{"compound": "inverse trirutile Cr2TeO6", "system": "(001) facet, 9.1 Å film", "method": "r2SCAN meta-GGA", "magnetization M [μ_B/atom]": 0.44}
{"compound": "Pt", "system": "(111) thin film, about 9 Å thick, with Co for the outermost Pt", "method": "DFT (PBEsol)", "magnetization M [μ_B/atom]": 1.16}